DFT results

At the HISS level, the Ta$_{\mathrm{i}}$ defect in monoclinic hafnia (net magnetization 1 μB (q = +2), 0 μB (q = +1)) shows a configuration coordinate displacement ΔQ for the +2/+1 transition of 2.49 amu^½ Å and a maximum displacement of any atom between the q = +2 and q = +1 geometries of 0.12 Å.